Simulation summary

According to CCSD(T)//ωB97X-D3(BJ), the gas-phase dissociative ionization e⁻ + LaH(NMe2)2 → La(NMe2)2⁺ + H + 2 e⁻ (remark: not checked against measurements) has a 0 K thermochemical threshold energy of 7.48 eV.
According to CCSD(T)//ωB97X-D3(BJ), the gas-phase dissociative ionization e⁻ + GaMe2(nBu) → GaMe(nBu) + CH3⁺ + 2 e⁻ (remark: not checked against measurements) has a 0 K thermochemical threshold energy of 13.07 eV.
At the r2SCAN-D4//ωB97X-D3(BJ) level, the gas-phase dissociative ionization e⁻ + MoCl5(hmds) → MoCl5⁺ + hmds + 2 e⁻ (hmds: bis(trimethylsilyl)amido) (remark: not checked against measurements) shows a 0 K thermochemical threshold energy of 10.29 eV.
According to B2GP-PLYP-D3(BJ)//ωB97X-D3(BJ), the gas-phase dissociative electron attachment e⁻ + La(NMe2)2(OH) → La(NMe2)2 + OH⁻ (remark: not checked against measurements) has a 0 K thermochemical threshold energy of 3.40 eV.